Relaxed structures from a DFT study of the reaction N-H* + N-Zr(NMe2)3* → (N)2Zr(NMe2)2* + HNMe2 (later ligand exchange; following N-H* + Zr(NMe2)4 → N-Zr(NMe2)3* + HNMe2; the grafted Zr is bonded to one NH and one NH2 of the surface) on β-Si3N4(0001) with 6.0 NH2 and 6.0 NH per nm²

They can include metastable forms, forms that only their symmetry keeps from distorting, and reference structures, such as a clean host or a free molecule. Many lattices were held, and may come from another functional. Learned potentials proposed many of the starting structures, and made any amorphous part.

A slab (6 C, 62 H, 72 N, 45 Si and 1 Zr atoms), relaxed in r2SCAN+rVV10 with the first 60 atoms held:
186
Lattice="13.1581 0 0 -6.5791 11.3953 0 0 0 25" pbc="T T F"
H 10.907 0.976 6
H 6.859 1.361 6
H 1.971 1.461 6
H 4.328 4.775 6
H 0.28 5.159 6
H 8.55 5.26 6
H -2.251 8.573 6
H 6.859 8.958 6
H 1.971 9.058 6
H 4.546 1.866 6.36
H -0.657 2.727 6.36
H 9.268 3.005 6.359
H -2.033 5.664 6.36
H 5.922 6.525 6.36
H 2.69 6.803 6.359
H 4.546 9.463 6.36
H -0.657 10.323 6.36
H -3.89 10.602 6.359
N 8.772 0 7.197
Si 10.487 0.212 7.197
Si 7.731 1.378 7.197
Si 1.52 2.207 7.197
N -0.203 2.392 7.197
N 4.609 2.426 7.197
N 8.752 2.779 7.197
N 2.193 3.798 7.197
Si 3.908 4.011 7.197
Si 1.152 5.177 7.197
Si 8.099 6.006 7.197
N -1.97 6.225 7.197
N 6.376 6.19 7.197
N 2.173 6.577 7.197
N -4.386 7.597 7.197
Si -2.672 7.809 7.197
Si 7.731 8.975 7.197
Si 1.52 9.804 7.197
N -0.203 9.989 7.197
N 4.609 10.023 7.197
N -4.406 10.375 7.197
N 4.386 0 8.649
N 10.985 1.02 8.649
N 1.97 1.372 8.649
N 6.782 1.406 8.649
Si 5.059 1.591 8.649
Si -1.152 2.42 8.649
Si 9.251 3.586 8.649
N -2.193 3.798 8.649
N 4.406 4.818 8.649
N 0.203 5.205 8.649
N 8.549 5.171 8.649
Si -1.52 5.39 8.649
Si 5.427 6.218 8.649
Si 2.672 7.384 8.649
N 4.386 7.597 8.649
N -2.173 8.617 8.649
N 1.97 8.969 8.649
N 6.782 9.003 8.649
Si 5.059 9.188 8.649
Si -1.152 10.017 8.649
Si -3.908 11.183 8.649
N 8.777 0.002 10.125
Si 10.496 0.199 10.103
Si 7.744 1.389 10.099
Si 1.506 2.214 10.083
N -0.221 2.388 10.1
N 4.616 2.417 10.097
N 8.76 2.795 10.098
N 2.19 3.8 10.118
Si 3.911 4.008 10.111
Si 1.158 5.192 10.1
Si 8.083 6.004 10.105
N -1.969 6.208 10.097
N 6.358 6.186 10.101
N 2.18 6.593 10.091
N 8.77 7.594 10.128
Si -2.669 7.795 10.101
Si 7.737 8.982 10.101
Si 1.509 9.809 10.098
N -0.217 9.987 10.094
N 4.623 10.012 10.096
N -4.394 10.379 10.09
N 1.97 1.364 11.516
Si 5.084 1.582 11.544
N 0.209 5.215 11.545
Si 2.676 7.41 11.544
N 1.961 8.984 11.548
Si -3.904 11.183 11.547
N 10.986 1.001 11.561
N 6.803 1.398 11.555
Si -1.164 2.402 11.565
Si 9.248 3.608 11.56
N 4.388 4.815 11.567
N 8.535 5.18 11.563
Si -1.503 5.388 11.562
Si 5.413 6.2 11.567
N 4.393 7.602 11.648
N -2.175 8.596 11.557
N 6.8 9.018 11.559
Si 5.082 9.186 11.559
Si -1.162 9.995 11.552
N -2.187 11.388 11.645
N -2.188 3.795 11.662
Si 1.546 2.215 12.937
N 4.602 2.47 12.914
N 8.747 2.733 12.941
N 2.155 6.554 12.913
N -0.155 10.005 12.933
N 4.571 10.052 12.942
N -4.409 10.336 12.943
Si 10.48 0.226 13.029
Si 7.739 1.361 13.009
N -0.151 2.37 12.955
Si 1.131 5.193 13.014
Si 8.109 6.003 13.033
N 6.407 6.177 12.96
N -1.978 6.257 12.954
Si -2.678 7.813 13.022
Si 7.724 8.964 13.025
Si 1.541 9.799 13.017
N 2.183 3.798 13.072
Si 3.915 4.034 13.063
N 8.771 7.596 13.179
N 2.192 11.389 13.183
H 9.504 2.686 13.625
H -0.452 3.064 13.644
H 2.872 6.525 13.636
H 4.171 9.414 13.631
H -3.659 10.281 13.633
H -2.322 5.631 13.681
H 6.043 6.799 13.682
H -0.551 10.596 13.659
H 4.858 1.977 13.761
N 10.894 1.135 14.436
H 3.032 1.17 14.374
N 8.692 5.187 14.441
N -2.244 8.723 14.437
N 6.731 8.895 14.436
N 2.089 8.975 14.428
N 6.758 1.378 14.463
N 2.103 1.569 14.473
H 11.86 1.379 14.604
H 8.387 4.235 14.589
N 4.001 4.636 14.64
N 0.481 4.986 14.562
H 1.753 8.038 14.6
H -1.249 8.823 14.597
H 6.079 9.655 14.583
H 1.511 0.836 14.85
H 6.537 2.315 14.785
H 4.87 4.981 15.033
H -0.155 5.67 14.951
H 7.209 0.882 15.224
H 10.431 0.852 15.289
H 8.63 5.729 15.293
H -2.692 8.36 15.271
H 7.237 8.679 15.285
H 2.11 9.522 15.278
Zr 2.038 3.908 15.618
H 4.562 2.826 15.886
H 3.096 6.756 15.866
H 3.878 0.574 16.271
H -1.422 2.993 16.72
N 4.09 2.618 16.765
N 0.69 2.748 16.778
H -0.165 0.805 16.854
C 2.764 6.642 16.9
H 1.605 0.869 16.983
H -0.494 4.482 16.968
C 4.246 1.2 17.086
N 2.25 5.314 17.142
H 2.006 7.419 17.111
C -0.524 3.417 17.207
H 5.297 0.933 17.274
C 0.687 1.392 17.256
H 4.665 4.492 17.512
H 3.63 6.868 17.549
C 4.718 3.442 17.802
H 3.672 0.966 17.986
H 5.766 3.154 17.978
H -0.676 3.327 18.298
H 0.595 1.338 18.357
C 1.924 5.158 18.541
H 4.169 3.322 18.738
H 1.586 4.141 18.746
H 1.13 5.858 18.856
H 2.797 5.37 19.184

A slab (6 C, 62 H, 72 N, 45 Si and 1 Zr atoms), relaxed in r2SCAN+rVV10 with the first 60 atoms held:
186
Lattice="13.1581 0 0 -6.5791 11.3953 0 0 0 25" pbc="T T F"
H 10.907 0.976 6
H 6.859 1.361 6
H 1.971 1.461 6
H 4.328 4.775 6
H 0.28 5.159 6
H 8.55 5.26 6
H -2.251 8.573 6
H 6.859 8.958 6
H 1.971 9.058 6
H 4.546 1.866 6.36
H -0.657 2.727 6.36
H 9.268 3.005 6.359
H -2.033 5.664 6.36
H 5.922 6.525 6.36
H 2.69 6.803 6.359
H 4.546 9.463 6.36
H -0.657 10.323 6.36
H -3.89 10.602 6.359
N 8.772 0 7.197
Si 10.487 0.212 7.197
Si 7.731 1.378 7.197
Si 1.52 2.207 7.197
N -0.203 2.392 7.197
N 4.609 2.426 7.197
N 8.752 2.779 7.197
N 2.193 3.798 7.197
Si 3.908 4.011 7.197
Si 1.152 5.177 7.197
Si 8.099 6.006 7.197
N -1.97 6.225 7.197
N 6.376 6.19 7.197
N 2.173 6.577 7.197
N -4.386 7.597 7.197
Si -2.672 7.809 7.197
Si 7.731 8.975 7.197
Si 1.52 9.804 7.197
N -0.203 9.989 7.197
N 4.609 10.023 7.197
N -4.406 10.375 7.197
N 4.386 0 8.649
N 10.985 1.02 8.649
N 1.97 1.372 8.649
N 6.782 1.406 8.649
Si 5.059 1.591 8.649
Si -1.152 2.42 8.649
Si 9.251 3.586 8.649
N -2.193 3.798 8.649
N 4.406 4.818 8.649
N 0.203 5.205 8.649
N 8.549 5.171 8.649
Si -1.52 5.39 8.649
Si 5.427 6.218 8.649
Si 2.672 7.384 8.649
N 4.386 7.597 8.649
N -2.173 8.617 8.649
N 1.97 8.969 8.649
N 6.782 9.003 8.649
Si 5.059 9.188 8.649
Si -1.152 10.017 8.649
Si -3.908 11.183 8.649
Si 10.491 0.197 10.099
Si 7.741 1.388 10.1
Si 1.507 2.212 10.093
N -0.218 2.388 10.091
N 4.614 2.414 10.098
N 8.757 2.795 10.095
N 2.192 3.8 10.133
Si 3.912 4.003 10.101
Si 1.158 5.193 10.105
Si 8.085 6.009 10.102
N -1.96 6.211 10.097
N 6.36 6.19 10.094
N 2.182 6.592 10.096
N -4.386 7.599 10.13
Si -2.665 7.796 10.103
Si 7.738 8.988 10.104
Si 1.507 9.803 10.102
N -0.218 9.986 10.094
N 4.62 10.01 10.095
N -4.399 10.392 10.097
N 2.193 11.393 10.125
N 10.981 1.004 11.549
N 1.968 1.382 11.545
Si 5.079 1.578 11.548
Si -1.174 2.405 11.543
N 6.797 1.405 11.554
Si 9.244 3.609 11.555
N -2.194 3.8 11.647
N 4.401 4.81 11.552
N 0.22 5.213 11.557
N 8.534 5.183 11.557
Si -1.497 5.387 11.562
Si 5.416 6.211 11.556
Si 2.666 7.4 11.561
N -2.17 8.599 11.557
N 1.953 8.974 11.556
N 6.799 9.025 11.56
Si 5.078 9.188 11.56
Si -1.16 9.998 11.554
Si -3.907 11.196 11.558
N -2.189 11.388 11.644
N 4.387 7.601 11.65
N -0.164 2.399 12.917
N 4.571 2.457 12.921
N 8.742 2.737 12.936
N 6.428 6.23 12.933
N -2.003 6.255 12.944
N 2.165 6.53 12.943
N -0.155 10.01 12.936
N 4.568 10.059 12.939
Si 10.479 0.234 13.02
Si 7.732 1.364 13.011
Si 1.527 2.229 12.977
Si 3.919 4.033 13.023
Si 1.125 5.176 13.047
Si 8.123 6.02 13.02
Si -2.673 7.824 13.026
Si 7.726 8.974 13.027
Si 1.541 9.803 13.021
N -4.413 10.351 12.955
N 2.207 3.802 13.2
N -4.381 7.611 13.182
N 2.19 11.394 13.174
H 9.505 2.679 13.615
H -0.517 3.067 13.604
H -2.396 5.626 13.644
H 2.908 6.494 13.642
H 6.088 6.911 13.614
H 4.154 9.427 13.626
H -3.661 10.3 13.644
H -0.537 10.629 13.647
H 4.704 1.924 13.771
N 10.867 1.144 14.423
N 6.746 1.352 14.45
N 4.376 4.897 14.429
N 8.688 5.191 14.427
N -2.234 8.728 14.437
N 6.724 8.896 14.431
N 2.104 8.981 14.428
N 0.269 4.981 14.496
H 5.347 5.166 14.518
N 1.82 1.534 14.561
H 8.398 4.233 14.563
H 1.808 8.027 14.581
H -1.243 8.856 14.598
H 6.048 9.634 14.577
H 1.339 0.646 14.687
H 11.801 1.437 14.683
H 6.396 2.254 14.75
H -0.472 5.639 14.704
H 2.802 1.364 14.756
H 7.21 0.908 15.234
H 10.325 0.901 15.24
H 4.014 4.471 15.281
H 8.638 5.722 15.286
H -2.685 8.391 15.279
H 7.202 8.653 15.288
H 2.097 9.515 15.286
Zr 1.159 3.674 15.941
H 0.508 6.897 16.114
H 4.675 1.967 16.557
H -1.759 3.987 16.557
N -0.348 2.431 16.658
H 3.077 1.219 16.766
H 10.693 2.381 16.78
H 12.225 0.401 16.873
N 3.061 3.336 16.872
H 0.809 0.707 17
C 3.705 2.055 17.085
C -1.611 3.023 17.052
C -0.177 1.12 17.238
H 4.878 4.396 17.224
C 0.51 6.608 17.167
N 0.784 5.201 17.314
H 3.386 5.343 17.419
C 3.827 4.355 17.568
H -0.47 6.884 17.601
H 1.263 7.23 17.686
H -1.665 3.188 18.141
H 3.922 1.894 18.154
H -0.265 1.141 18.338
H 3.868 4.156 18.652
C 0.801 4.849 18.72
H 1.007 3.782 18.855
H -0.163 5.072 19.206
H 1.574 5.408 19.275

A slab (4 C, 55 H, 71 N, 45 Si and 1 Zr atoms), relaxed in r2SCAN+rVV10 with the first 60 atoms held:
176
Lattice="13.1581 0 0 -6.5791 11.3953 0 0 0 25" pbc="T T F"
H 10.907 0.976 6
H 6.859 1.361 6
H 1.971 1.461 6
H 4.328 4.775 6
H 0.28 5.159 6
H 8.55 5.26 6
H -2.251 8.573 6
H 6.859 8.958 6
H 1.971 9.058 6
H 4.546 1.866 6.36
H -0.657 2.727 6.36
H 9.268 3.005 6.359
H -2.033 5.664 6.36
H 5.922 6.525 6.36
H 2.69 6.803 6.359
H 4.546 9.463 6.36
H -0.657 10.323 6.36
H -3.89 10.602 6.359
N 8.772 0 7.197
Si 10.487 0.212 7.197
Si 7.731 1.378 7.197
Si 1.52 2.207 7.197
N -0.203 2.392 7.197
N 4.609 2.426 7.197
N 8.752 2.779 7.197
N 2.193 3.798 7.197
Si 3.908 4.011 7.197
Si 1.152 5.177 7.197
Si 8.099 6.006 7.197
N -1.97 6.225 7.197
N 6.376 6.19 7.197
N 2.173 6.577 7.197
N -4.386 7.597 7.197
Si -2.672 7.809 7.197
Si 7.731 8.975 7.197
Si 1.52 9.804 7.197
N -0.203 9.989 7.197
N 4.609 10.023 7.197
N -4.406 10.375 7.197
N 4.386 0 8.649
N 10.985 1.02 8.649
N 1.97 1.372 8.649
N 6.782 1.406 8.649
Si 5.059 1.591 8.649
Si -1.152 2.42 8.649
Si 9.251 3.586 8.649
N -2.193 3.798 8.649
N 4.406 4.818 8.649
N 0.203 5.205 8.649
N 8.549 5.171 8.649
Si -1.52 5.39 8.649
Si 5.427 6.218 8.649
Si 2.672 7.384 8.649
N 4.386 7.597 8.649
N -2.173 8.617 8.649
N 1.97 8.969 8.649
N 6.782 9.003 8.649
Si 5.059 9.188 8.649
Si -1.152 10.017 8.649
Si -3.908 11.183 8.649
N 8.768 0.001 10.126
Si 10.487 0.198 10.097
Si 7.736 1.393 10.103
Si 1.509 2.211 10.097
N -0.216 2.391 10.086
N 4.617 2.412 10.095
N 8.757 2.796 10.096
N 2.194 3.801 10.142
Si 3.916 3.999 10.102
Si 1.157 5.192 10.108
Si 8.086 6.008 10.101
N -1.958 6.213 10.099
N 6.361 6.188 10.093
N 2.18 6.593 10.096
N -4.385 7.598 10.129
Si -2.663 7.798 10.104
Si 7.739 8.986 10.102
Si 1.505 9.806 10.101
N -0.219 9.988 10.094
N 4.619 10.011 10.094
N -4.396 10.387 10.096
N 10.976 1.006 11.545
N 1.969 1.375 11.542
Si -1.177 2.408 11.531
N 6.793 1.423 11.558
Si 5.073 1.584 11.557
Si 9.243 3.608 11.557
N -2.196 3.803 11.647
N 4.411 4.803 11.553
N 0.218 5.217 11.565
N 8.539 5.183 11.556
Si -1.501 5.39 11.566
Si 5.419 6.211 11.555
Si 2.669 7.408 11.554
N 4.389 7.601 11.646
N -2.167 8.601 11.559
N 1.957 8.981 11.554
N 6.801 9.022 11.558
Si 5.081 9.188 11.557
Si -1.159 10.003 11.558
Si -3.907 11.192 11.558
N -2.19 11.392 11.65
N -0.159 2.396 12.891
N 4.544 2.451 12.933
N 8.748 2.733 12.939
N 6.437 6.238 12.926
N 2.167 6.541 12.935
N -0.152 10.016 12.938
N 4.569 10.057 12.935
Si 10.48 0.232 13.015
Si 7.723 1.367 13.02
Si 1.534 2.171 13.004
Si 3.91 4.036 13.022
Si 1.126 5.197 13.047
Si 8.13 6.022 13.017
N -1.986 6.261 12.955
Si -2.667 7.83 13.031
Si 7.729 8.974 13.026
Si 1.543 9.809 13.021
N -4.425 10.359 12.956
N 8.774 0.007 13.183
N 2.186 3.802 13.218
N -4.374 7.612 13.182
H 4.166 1.83 13.647
H 9.506 2.692 13.622
H -0.571 2.972 13.621
H 2.915 6.505 13.63
H 6.098 6.922 13.605
H 4.158 9.426 13.624
H -0.5 10.683 13.627
H -2.37 5.634 13.662
H -3.692 10.346 13.666
N 10.913 1.13 14.426
N 6.719 1.305 14.428
N 4.378 4.954 14.393
N 8.685 5.186 14.426
N -2.239 8.743 14.435
N 6.723 8.881 14.428
N 2.108 8.982 14.428
H 5.358 5.189 14.466
H 11.886 1.291 14.65
N 1.923 1.647 14.588
H 6.073 2.07 14.573
H 8.358 4.238 14.56
N 0.378 5.021 14.57
H 1.792 8.033 14.58
H -1.256 8.924 14.586
H 6.065 9.634 14.579
H 1.648 0.706 14.854
H -0.324 5.678 14.889
H 10.395 0.866 15.253
H 7.209 1.073 15.282
H 3.971 4.667 15.282
H 8.62 5.723 15.281
H -2.688 8.424 15.284
H 7.215 8.645 15.28
H 2.071 9.526 15.28
Zr 1.389 3.462 15.584
H -1.86 4.032 15.936
H 3.96 2.204 16.82
H 10.845 2.574 16.828
N -0.239 2.993 16.764
C -1.614 3.426 16.812
N 2.89 4.006 16.909
H 4.963 3.627 17.155
H 2.02 5.888 17.24
C 3.98 3.162 17.35
H 3.785 5.879 17.357
C 2.877 5.292 17.575
H -1.819 4.023 17.719
H -0.505 1.178 17.835
H 1.148 1.812 17.831
C 0.089 2.108 17.863
H 3.93 2.957 18.432
H 2.806 5.187 18.67
H -0.084 2.582 18.844

A slab (4 C, 55 H, 71 N, 45 Si and 1 Zr atoms), relaxed in r2SCAN+rVV10 with the first 60 atoms held:
176
Lattice="13.1581 0 0 -6.5791 11.3953 0 0 0 25" pbc="T T F"
H 10.907 0.976 6
H 6.859 1.361 6
H 1.971 1.461 6
H 4.328 4.775 6
H 0.28 5.159 6
H 8.55 5.26 6
H -2.251 8.573 6
H 6.859 8.958 6
H 1.971 9.058 6
H 4.546 1.866 6.36
H -0.657 2.727 6.36
H 9.268 3.005 6.359
H -2.033 5.664 6.36
H 5.922 6.525 6.36
H 2.69 6.803 6.359
H 4.546 9.463 6.36
H -0.657 10.323 6.36
H -3.89 10.602 6.359
N 8.772 0 7.197
Si 10.487 0.212 7.197
Si 7.731 1.378 7.197
Si 1.52 2.207 7.197
N -0.203 2.392 7.197
N 4.609 2.426 7.197
N 8.752 2.779 7.197
N 2.193 3.798 7.197
Si 3.908 4.011 7.197
Si 1.152 5.177 7.197
Si 8.099 6.006 7.197
N -1.97 6.225 7.197
N 6.376 6.19 7.197
N 2.173 6.577 7.197
N -4.386 7.597 7.197
Si -2.672 7.809 7.197
Si 7.731 8.975 7.197
Si 1.52 9.804 7.197
N -0.203 9.989 7.197
N 4.609 10.023 7.197
N -4.406 10.375 7.197
N 4.386 0 8.649
N 10.985 1.02 8.649
N 1.97 1.372 8.649
N 6.782 1.406 8.649
Si 5.059 1.591 8.649
Si -1.152 2.42 8.649
Si 9.251 3.586 8.649
N -2.193 3.798 8.649
N 4.406 4.818 8.649
N 0.203 5.205 8.649
N 8.549 5.171 8.649
Si -1.52 5.39 8.649
Si 5.427 6.218 8.649
Si 2.672 7.384 8.649
N 4.386 7.597 8.649
N -2.173 8.617 8.649
N 1.97 8.969 8.649
N 6.782 9.003 8.649
Si 5.059 9.188 8.649
Si -1.152 10.017 8.649
Si -3.908 11.183 8.649
N 8.768 0.001 10.126
Si 10.488 0.198 10.097
Si 7.736 1.392 10.102
Si 1.509 2.211 10.097
N -0.215 2.39 10.087
N 4.617 2.413 10.095
N 8.757 2.796 10.095
N 2.194 3.801 10.143
Si 3.916 3.999 10.102
Si 1.158 5.192 10.107
Si 8.086 6.009 10.101
N -1.96 6.212 10.098
N 6.36 6.19 10.093
N 2.18 6.593 10.096
N -4.386 7.598 10.13
Si -2.664 7.798 10.104
Si 7.738 8.987 10.103
Si 1.505 9.806 10.101
N -0.219 9.987 10.094
N 4.618 10.01 10.094
N -4.396 10.387 10.096
N 10.977 1.006 11.544
N 1.972 1.375 11.542
Si -1.173 2.406 11.533
N 6.792 1.422 11.556
Si 5.072 1.583 11.555
Si 9.243 3.606 11.556
N -2.195 3.8 11.647
N 4.41 4.804 11.554
N 0.215 5.217 11.562
N 8.538 5.183 11.556
Si -1.504 5.388 11.563
Si 5.418 6.213 11.556
Si 2.667 7.407 11.556
N 4.387 7.602 11.649
N -2.166 8.599 11.559
N 1.955 8.98 11.555
N 6.8 9.024 11.56
Si 5.079 9.19 11.559
Si -1.159 10.002 11.557
Si -3.906 11.192 11.557
N -2.189 11.391 11.648
N -0.153 2.391 12.894
N 4.545 2.45 12.93
N 8.746 2.732 12.937
N 6.436 6.24 12.927
N 2.161 6.54 12.939
N -0.154 10.015 12.938
N 4.567 10.06 12.938
Si 10.476 0.236 13.014
Si 7.72 1.367 13.019
Si 1.543 2.171 13.006
Si 3.912 4.035 13.023
Si 1.121 5.191 13.043
Si 8.128 6.023 13.016
N -1.992 6.255 12.954
Si -2.667 7.828 13.03
Si 7.73 8.977 13.026
Si 1.54 9.81 13.021
N -4.42 10.359 12.956
N 8.771 0.006 13.181
N 2.187 3.806 13.218
N -4.374 7.613 13.181
H 4.165 1.832 13.647
H 9.506 2.686 13.618
H -0.562 2.979 13.617
H -2.397 5.627 13.649
H 2.912 6.497 13.63
H 6.097 6.922 13.607
H 4.153 9.428 13.625
H -0.501 10.686 13.625
H -3.682 10.339 13.661
N 10.9 1.149 14.416
N 6.718 1.299 14.426
N 4.384 4.944 14.397
N 8.685 5.187 14.424
N -2.233 8.735 14.435
N 6.725 8.889 14.43
N 2.104 8.976 14.427
H 5.364 5.183 14.468
H 11.874 1.32 14.624
N 1.963 1.666 14.586
H 6.069 2.06 14.578
H 8.366 4.236 14.551
N 0.346 5.006 14.559
H 1.782 8.027 14.564
H -1.25 8.919 14.581
H 6.062 9.642 14.567
H -0.413 5.623 14.821
H 1.748 0.719 14.881
H 10.404 0.868 15.252
H 7.213 1.064 15.277
H 3.978 4.659 15.288
H 8.61 5.719 15.281
H -2.676 8.413 15.286
H 7.225 8.68 15.284
H 2.057 9.511 15.285
Zr 1.371 3.472 15.582
H 0.069 0.453 16.543
H 2.21 6.278 16.709
N 0.019 2.523 16.814
N 2.755 4.264 16.91
H 11.69 1.065 17.183
C -0.373 1.199 17.21
H 3.892 6.033 17.198
C 2.865 5.647 17.319
H 3.453 2.34 17.385
H -0.217 4.551 17.362
H -1.688 3.587 17.508
C -0.593 3.55 17.634
H 4.666 3.618 17.57
C 3.594 3.383 17.694
H -0.053 0.968 18.241
H 2.588 5.786 18.378
H -0.375 3.413 18.706
H 3.367 3.447 18.771

A slab (4 C, 55 H, 71 N, 45 Si and 1 Zr atoms), relaxed in r2SCAN+rVV10 with the first 60 atoms held:
176
Lattice="13.1581 0 0 -6.5791 11.3953 0 0 0 25" pbc="T T F"
H 10.907 0.976 6
H 6.859 1.361 6
H 1.971 1.461 6
H 4.328 4.775 6
H 0.28 5.159 6
H 8.55 5.26 6
H -2.251 8.573 6
H 6.859 8.958 6
H 1.971 9.058 6
H 4.546 1.866 6.36
H -0.657 2.727 6.36
H 9.268 3.005 6.359
H -2.033 5.664 6.36
H 5.922 6.525 6.36
H 2.69 6.803 6.359
H 4.546 9.463 6.36
H -0.657 10.323 6.36
H -3.89 10.602 6.359
N 8.772 0 7.197
Si 10.487 0.212 7.197
Si 7.731 1.378 7.197
Si 1.52 2.207 7.197
N -0.203 2.392 7.197
N 4.609 2.426 7.197
N 8.752 2.779 7.197
N 2.193 3.798 7.197
Si 3.908 4.011 7.197
Si 1.152 5.177 7.197
Si 8.099 6.006 7.197
N -1.97 6.225 7.197
N 6.376 6.19 7.197
N 2.173 6.577 7.197
N -4.386 7.597 7.197
Si -2.672 7.809 7.197
Si 7.731 8.975 7.197
Si 1.52 9.804 7.197
N -0.203 9.989 7.197
N 4.609 10.023 7.197
N -4.406 10.375 7.197
N 4.386 0 8.649
N 10.985 1.02 8.649
N 1.97 1.372 8.649
N 6.782 1.406 8.649
Si 5.059 1.591 8.649
Si -1.152 2.42 8.649
Si 9.251 3.586 8.649
N -2.193 3.798 8.649
N 4.406 4.818 8.649
N 0.203 5.205 8.649
N 8.549 5.171 8.649
Si -1.52 5.39 8.649
Si 5.427 6.218 8.649
Si 2.672 7.384 8.649
N 4.386 7.597 8.649
N -2.173 8.617 8.649
N 1.97 8.969 8.649
N 6.782 9.003 8.649
Si 5.059 9.188 8.649
Si -1.152 10.017 8.649
Si -3.908 11.183 8.649
N 8.767 0.005 10.122
Si 10.487 0.2 10.098
Si 7.736 1.395 10.103
Si 1.505 2.209 10.094
N -0.22 2.39 10.093
N 4.62 2.415 10.099
N 8.757 2.796 10.097
N 2.191 3.798 10.123
Si 3.91 3.998 10.095
Si 1.154 5.186 10.106
Si 8.087 6.005 10.104
N -1.962 6.21 10.099
N 6.361 6.186 10.096
N 2.182 6.589 10.094
N -4.384 7.594 10.127
Si -2.664 7.797 10.104
Si 7.743 8.984 10.101
Si 1.504 9.811 10.098
N -0.221 9.987 10.097
N 4.621 10.014 10.093
N -4.391 10.382 10.095
N 10.974 1.003 11.549
N 1.967 1.369 11.532
Si -1.175 2.405 11.546
N 4.394 4.814 11.545
Si 2.683 7.418 11.533
N 1.971 8.992 11.55
Si 5.09 9.189 11.55
N 6.796 1.42 11.562
Si 5.077 1.591 11.565
Si 9.243 3.605 11.56
N 0.211 5.21 11.559
N 8.532 5.179 11.561
Si -1.503 5.387 11.565
Si 5.42 6.207 11.559
N 4.4 7.605 11.637
N -2.173 8.6 11.561
N 6.806 9.015 11.557
Si -1.165 10.002 11.559
Si -3.908 11.191 11.558
N 4.39 0.003 11.659
N 10.962 3.799 11.652
N -0.167 2.361 12.916
N 8.75 2.726 12.943
N 6.414 6.194 12.948
N 2.168 6.552 12.899
N -0.154 10.003 12.938
N 4.577 10.054 12.93
Si 10.487 0.227 13.018
Si 7.727 1.36 13.024
Si 1.529 2.162 12.997
N 4.572 2.472 12.951
Si 3.869 4.027 12.989
Si 1.129 5.21 13.037
Si 8.116 6.006 13.029
N -1.978 6.259 12.958
Si -2.675 7.822 13.031
Si 7.728 8.968 13.027
Si 1.539 9.811 13.013
N -4.427 10.352 12.952
N 2.155 3.799 13.11
N -4.385 7.598 13.18
N 2.202 11.394 13.181
H 4.127 1.855 13.635
H 9.509 2.69 13.625
H 4.246 9.415 13.649
H -0.493 10.679 13.626
H -0.558 2.9 13.685
H -2.346 5.632 13.673
H 6.067 6.842 13.655
H -3.704 10.355 13.671
H 2.529 6.952 13.754
N 10.914 1.103 14.439
N 6.726 1.271 14.427
N 8.69 5.18 14.432
N -2.253 8.733 14.437
N 6.723 8.891 14.437
N 2.064 1.683 14.542
N 2.045 8.967 14.453
H 6.038 1.995 14.575
H 8.381 4.228 14.576
N 4.205 4.712 14.553
N 0.535 5.104 14.622
H -1.275 8.94 14.584
H 6.126 9.691 14.602
H 11.88 1.291 14.67
H 3.946 5.684 14.681
H 1.44 8.218 14.769
H 1.808 0.766 14.894
H 5.169 4.625 14.858
H -0.14 5.767 14.981
H 2.215 9.597 15.228
H 10.378 0.872 15.264
H 7.2 1.024 15.286
H 8.652 5.716 15.288
H -2.695 8.417 15.29
H 7.236 8.655 15.278
Zr 1.678 3.549 15.559
H -1.54 4.338 15.831
H 10.967 2.816 16.442
H 4.452 2.765 16.538
N -0.08 3.002 16.523
C -1.404 3.572 16.597
H 12.552 1.03 17.112
N 2.755 3.718 17.327
H 1.074 1.496 17.443
C 0.044 1.87 17.419
C 4.122 3.269 17.452
H -1.596 4.028 17.585
H 4.824 4.099 17.649
H 4.232 2.551 18.283
H -0.233 2.131 18.455
H 1.218 4.583 18.458
C 2.266 4.286 18.562
H 2.842 5.176 18.868
H 2.33 3.564 19.395
